Compound; Space group; System; measured; Method; Remark; Result
B2BiO6Sc; R-3; V_B center; -; r2SCAN with HSE06 band edges; further charges may be stable; "ZPL position for electron capture by a center of charge +1 3.41 eV; Franck–Condon relaxation energy on electron trapping by the +1 charge state 3.03 eV; average phonon energy for electron capture in charge state +1 32 meV; Huang–Rhys factor S (lower bound, electron capture, q = +1) 94.3; classical NMP barrier (e⁻ capture, initial charge state +1) 0.01 eV"
plutonium(III) oxyfluoride (PuOF); P4/nmm; (100) face, top layer PuOF, then PuOF, from the bulk band edges; -; r2SCAN; -; ionization energy 2.40 eV
Sc-Pd-Pt compound Sc4PdPt2; R-3m; (01-12) face, top layer a half layer of Pd, then 2 Sc; -; r2SCAN; -; azimuthally averaged tensile surface stress 2.1 N/m
gold rhodium sulfide AuRhS2; R-3m; (01-15) face, top layer a half layer of Au, then S, from the bulk band edges; -; r2SCAN; -; electron affinity 4.81 eV
Ba3In2O16P4; P21/c; (010) face, top layer 2 O, then O; -; r2SCAN; -; "energy of occupied surface states above the valence band maximum 0.58 eV; E_CBM − ESS (lowest unoccupied surface state) 0.69 eV; azimuthally averaged tensile surface stress 0.2 N/m"
ThCr2Si2-type As2BaCo2; -; (001) face, top layer a half layer of Ba, then As; -; r2SCAN; -; change in distance of the outermost Ba atoms from the slab midplane on relaxation -0.38 Å
palladium(II) diphosphate (Pd2P2O7); C2/c; (001) face, top layer a half layer of Pd, then 2 O, from the bulk band edges; -; HSE06; -; ionization energy 8.24 eV
Ag2InS4Sb; Pmn21; (100) face, top layer Ag, then S; -; r2SCAN+rVV10; -; change in distance of the outermost Ag atoms from the slab midplane on relaxation -1.06 Å
magnesium zirconium nitride Mg4ZrN4; P-1; Zr_Mg center, Wyckoff position 2i (0.24, 0.55, 0.93); -; HSE06; further charges may be stable; "(+2/+1) double donor level above the valence band 2.31 eV; (+2/+1) double donor level below the conduction band 0.10 eV; (+1/0) donor level above the valence band 2.38 eV; (+1/0) donor level below the conduction band 0.03 eV"
β-Ga2O3; C2/m; Sn on Ga's site next to Zr on Ga's site; -; r2SCAN; at or just beyond a band edge in HSE06; (+2/0) transition level above the valence band 3.41 eV
θ-aluminum(III) oxide; -; V_Al center; -; HSE06; "v_Al(+2) can rearrange into a lower defect; the host may rearrange around v_Al(+2); another spin is within 0.1 eV"; total magnetisation (charge state +2) 3 μB
mercury cadmium sulfide HgCd2S3; Cc; (010) face, top layer HgCdS2, then Cd2S2; -; r2SCAN+rVV10; -; azimuthally averaged tensile surface stress 0.1 N/m
tin germanide SnGe3; P-4m2; dilute Sr dopant; -; r2SCAN; it replaces Ge; "solution energy at the solubility limit 2.65 eV; ΔV 10.6 Å³ per solute atom"
NiSi2; Fm-3m; (111) surface, ending in Si over Ni; NiSi2 (Fm-3m): work function = 5.03 eV; r2SCAN; -; work function 4.66 eV
GeHfS; P4/nmm; (100) face, top layer a half layer of GeHfS, then GeHfS; -; r2SCAN; -; "change in distance of the outermost Hf atoms from the slab midplane on relaxation -0.50 Å; change in distance of the outermost S atoms from the slab midplane on relaxation -0.01 Å; change in distance of the outermost Ge atoms from the slab midplane on relaxation 0.06 Å"
BaSiO3; R-3m; C on O's site, site 9e at 0.5 0 0; -; r2SCAN with HSE06 band edges; further charges may be stable; "E_ZPL (hole capture, initial charge -1) 2.90 eV; reorganisation energy λ for hole capture by a centre of charge -1 1.27 eV; average phonon energy for hole capture in charge state -1 63 meV; lower limit of the Huang-Rhys parameter for hole capture at q = -1 20.3; classical activation barrier to radiationless hole capture at a centre of charge -1 0.52 eV; peak photon energy emitted if hole capture by the -1 charge state is radiative 1.63 eV"
GeAs2-type silicon diphosphide; -; S_P center, Wyckoff position 4h (0.04, 0.88, 0.5); -; r2SCAN+rVV10 with HSE06 band edges; -; "(+1/0) donor level above the valence band 1.82 eV; (+1/0) donor level below the conduction band 0.05 eV"
Bi6Ti3TeO18; P1; Te vacancy; -; r2SCAN with HSE06 band edges; -; "ZPL position for electron capture by a center of charge -2 2.03 eV; Franck–Condon relaxation energy on electron trapping by the -2 charge state 1.30 eV"
rhombohedral lanthanum gallium oxide; R-3c; La_Ga center; -; HSE06; -; "(+2/+1) double donor level above the valence band 0.44 eV; (+2/+1) double donor level below the conduction band 5.03 eV; (+1/0) donor level above the valence band 0.71 eV; (+1/0) donor level below the conduction band 4.77 eV; (0/-1) acceptor level above the valence band 5.42 eV; (0/-1) acceptor level below the conduction band 0.05 eV"
silver zinc phosphate (AgZnPO4); P21; Mn_Zn center, at (0.06, 0.69, 0.67), Wyckoff 2a; -; DD-RSH-CAM; further charges may be stable; "(+2/+1) double donor level above the valence band 0.52 eV; (+2/+1) double donor level below the conduction band 5.66 eV; (+1/0) donor level above the valence band 1.54 eV; (+1/0) donor level below the conduction band 4.64 eV"
AlNb0.1Ta0.9O4; C2/m; random alloy; -; HSE06; -; calculated band gap 5.46 eV
CdGeO5Pt; C2/c; F_O center, Wyck. 4e, frac. coords [0, 0.09, 0.25]; -; r2SCAN with HSE06 band edges; -; "number of singly occupied orbitals in the +1 charge state 0.00; number of singly occupied orbitals in the 0 charge state 1; number of singly occupied orbitals in the -1 charge state 0.00"
barium aluminum nitride Ba3Al2N4; Pnna; (100) face, top layer 2 Ba, then 2 N and 2 N; -; r2SCAN; The ionisation energy lies outside the usual range, so it may be wrong; "E_CBM − ESS (lowest unoccupied surface state) 1.85 eV; azimuthally averaged tensile surface stress 1.1 N/m"
tantalum palladium sulfide Ta2PdS6; C2/m; V_Ta center, growth conditions most conducive to defect formation; -; r2SCAN+rVV10 with HSE06 band edges; -; formation energy (charge -3, Fermi level at VBM) 4.74 eV